| Crystal | Case | Functional | Ir-F bond length (bond that breaks during the reaction) [Å] | Bond order (Mayer) of the Ir–F bond broken on going from reactants to products | Al-C bond length (bond that breaks during the reaction) [Å] | Bond order (Mayer) of the Al–C bond broken on going from reactants to products | Ir–C distance (bond formed in the reaction) [Å] | Ir–C Mayer BO (bond made in the reaction) |
|---|---|---|---|---|---|---|---|---|
| gas-phase Ir(CH3)F5 + Al(CH3)3 ligand-exchange product complex before dissociation into Ir(CH3)2F4 and Al(CH3)2F | on the quartet potential energy surface | ωB97X-D3(BJ) | 3.90 | 0.00 | 3.54 | 0.00 | 2.04 | 1.04 |